Computed values

Calculations on the Ti-B pair (Ti$_\text{Hf}$–B$_\text{Si}$) in hafnon (hafnium(IV) silicate) (q = -1, C2v) with RPBE at r2SCAN's lattice yield a mean separation of the defect's boron atom from 4 neighbouring oxygen atoms of 1.503 Å.